At the DFT (PBE) level, the (010) surface of TaTiO$_4$ in Cmmm, no. 65 (10.2 Å film) shows a surface energy of 0.4 J m⁻².
At the PBE+D3(BJ) level, a neutral Br$_{Cl}$ center in LiBiCl$_2$Br$_2$ in Cmmm, no. 65 (24-atom cell) shows an average outward breathing displacement of the defect's nearest neighbours of 0.132 angstrom and a largest displacement of a host atom of 0.156 angstrom.
At the DFT (PBE) level, Ge4TeS3 in R3m shows a highest phonon frequency at q = 0 for the cell used in the calculation of 306.3 cm^-1.
At the DFT (r2SCAN) level, the (110) surface of chalcopyrite copper indium diselenide in I$\bar{4}$2d, no. 122 (4.1 Å film) shows a computed band gap E$_g$ of 1.4 eV. Experimentally, bulk CuInSe2 (chalcopyrite, I-42d) has a band gap of 1.02 eV (300 K).
At the MACE-MPA-0 (machine-learned potential) level, a Sc$_{Ta}$ center in TaRu in R$\bar{3}$m, no. 166 (1 in 16) shows a ΔE$_{sub}$ of -0.3 eV.
At the DFT (PBEsol) level, the (001) surface of GaNbSi2 in P21 (15.0 Å film) shows a mean NN distance of 2.544 angstrom, a film thickness t from the outermost nuclear positions of 13.64 angstrom and a smallest interatomic separation of 2.518 angstrom.
According to PET-OMat-S (machine-learned potential), the (11$\bar{2}$0) surface of TaSiC$_2$ in P3m1, no. 156 (9.7 Å film) has a surface energy of 1.8 J m⁻².
At the DFT (PBEsol) level, the (11$\bar{2}$0) surface of Nb$_2$CN in P3m1, no. 156 (4.9 Å film) shows a mean NN distance of 1.991 angstrom, a film thickness t from the outermost nuclear positions of 3.453 angstrom and a smallest interatomic separation of 1.976 angstrom.
According to DFT (LDA), WReS$_4$ in Cm, no. 8 has an electronic density of states near the Fermi level (within about 0.2 eV) of 0.425 states/eV per atom.
At the PBE+D3(BJ) level, a sheet of WMoS$_2$Te$_2$ in Cm, no. 8 (1 layer) (remark: doubtful) shows an ionization energy of 4.4 eV.
At the DFT (LDA) level, NbSnS$_4$ in P2/m, no. 10 shows an electronic density of states near the Fermi level (within about 0.2 eV) of 0.439 states/eV per atom.
According to DFT (PBE), TiTaC$_2$ in P4/mmm, no. 123 (remark: doubtful) has an electronic density of states near the Fermi level (within about 0.4 eV) of 0.275 states/eV per atom.